| Crystal | Symmetry | System | Theory | Remark | Result |
|---|---|---|---|---|---|
| Hf2CoGe2 | Cmmm | Ni_Co defect, 1 in every 6 substituted | HSE | - | density of states within about 0.4 eV of the Fermi level 0.317 states/eV per atom |
| Al3Ga3PAs5 | R3 | - | LDA | - | hole mass (harmonic mean over directions) 0.192 m_e |
| La3Pt3P2 | - | (001)-oriented slab, approximately 8 Å thick, indexed in the unit cell of the ordered structure | optB86b-vdW | - | density of states within about 0.2 eV of the Fermi level 0.665 states/eV per atom |
| Ta2Nb4C3N3 | P-3m1 | - | HSE | - | density of states within about 0.4 eV of the Fermi level 0.250 states/eV per atom |
| La3RhAg2In3 | P31m | neutral V_Ag defect, 27-atom simulation cell | SOGGA | - | density of states within about 0.4 eV of the Fermi level 0.918 states/eV per atom |
| Ca2Pd3AgSb4 | C222 | Co_Pd defect (5-fold site), 1 in every 9 substituted | GGA-PBEsol | - | substitution energy 0.69 eV |
| Pd3Cu7 | C2/m | - | MACE-MPA-0 (machine-learned potential) | - | lowest optical phonon at the zone centre (negative if imaginary) 76.71 cm⁻¹ |
| Ag2HgSe2 | P-1 | Au_Ag defect, 1 in every 14 substituted | HSE | - | calculated widest gap near the Fermi level 1.431 eV; calculated gap between filled and empty levels 1.431 eV |
| (001) CsC2N5 surface | C2/c | 12.0 Å thin film | GGA-PBEsol | - | ionization potential 6.55 eV |
| (11-20) Na4AgI5 surface | R-3m | 4.5 Å thin film | HSE12 | - | ionization potential 6.38 eV |
| Rb6BiAsS8 | P-43m | - | r²SCAN | - | formation energy -0.98 eV/atom |
| Mg5In4Al | P4/mmm | - | PET-OMat-S (machine-learned potential) | - | shear modulus (Hill average) 11.02 GPa; Young's modulus (Hill average) 30.27 GPa; elastic constant C11 57.64 GPa; elastic constant C12 30.16 GPa; elastic constant C13 29.78 GPa; elastic constant C33 61.90 GPa |
| Zr2N2O | C2/m | - | HSE | - | calculated band gap 2.90 eV |
| V6MoFe | Pm-3 | neutral v_Mo defect, 32 atoms per supercell, pure elements as reference | SCAN+rVV10 | doubtful: it includes the strain energy of another functional's geometry | formation energy 2.80 eV |
| HfPt2NiSi4 | Pm | Ge_Si defect (next to 2 Ni), 1 in every 16 substituted | optB88-vdW | - | density of states within about 0.4 eV of the Fermi level 0.366 states/eV per atom |
| HfZr2TiN4 | P4mm | (110) surface, 4.5 Å film | HSE | - | work function 2.55 eV |
| IrCoRhAl4 | Amm2 | - | HSE12s | - | calculated band gap 0.00 eV |
| Cu3InSe4 | I-42m | - | SevenNet-0 (machine-learned potential) | - | bulk modulus 59 GPa |
| Cr2Pd3Pt3 | Fmmm | - | r2SCAN-L | - | magnetic moment 0.69 μB/atom |
| Nb3AlC | Cmcm | neutral Al_Nb defect (15-fold site), 30 atoms per supercell, pure elements as reference | TM | doubtful: it includes the strain energy of another functional's geometry | formation energy 1.46 eV |
| (001) Ba2MgO3 surface | C2/c | 6.2 Å thin film | r2SCAN+D3(BJ) | - | electron affinity 1.25 eV |
| SnPSe3 | Pc | Si_P defect (site 1 of 2), 1 in every 8 substituted | r²SCAN | doubtful: this method may have relaxed the cell to another structure than the given one | substitution energy -0.30 eV |
| (101) LaAuO surface | P4/nmm | 7.0 Å thin film | MS-PBEl | doubtful: it includes the strain energy of another functional's geometry | surface energy 0.51 J/m2 |
| cobalt | Fm-3m | Be_Co defect, 1 in every 27 substituted | LDA | doubtful: it includes the strain energy of another functional's geometry | substitution energy -0.41 eV |